Simulation summary

A Ga atom occupying a Ge lattice site (GaGe) (next to 1 C) in Ge₃Si₂C [Cm] (on 1 of 18 sublattice sites) was studied in optB86b-vdW, where its average DOS within approximately ±0.4 eV of the Fermi level equals 0.104 states/eV per atom. Within PET-OMat-S (machine-learned potential), titanium palladium silicide (TiPdSi₂) [P2₁/m] is found to have an average volume per atom of 15.2 Å^3/atom. A neutral N vacancy defect (VN) (site 3 of 4) in indium gallium nitride (In₃GaN₄) [P3m1] (calculated in a cell of 32 atoms) was studied in PBEsol (remark: doubtful), where its cell spin magnetic moment equals 0.117 μ_B and its maximum local spin moment equals 0.013 μ_B. hafnium zirconium molybdenum boride (HfZr₂MoB₈) [Pmmm] was studied in PBEsol, where its formation enthalpy equals -0.90 eV per atom. Within PBE, Al₂NP [P3m1] is found to have an average volume per atom of 15.3 Å^3/atom. The (11-20) surface of CoCuAl3 [P3m1] (6.1 Å film) was studied in LDA, where its work function Φ equals 4.86 eV. A (11-20) slab of tantalum phosphide (TaP) [P-6m2] (11.6 Å thick) was studied in LDA (VWN) (remark: doubtful: it includes the strain energy of another functional's geometry), where its surface formation energy equals 2.90 J/m2. Within SevenNet-0 (machine-learned potential), SnGeSb4Te4S4 [Cm] (remark: doubtful: it includes the strain energy of another functional's geometry) is found to have an enthalpy of mixing ΔH_mix from the Cm end members SnGeSb₄Te₈ and SnGeSb₄S₈ of 22.26 meV atom⁻¹.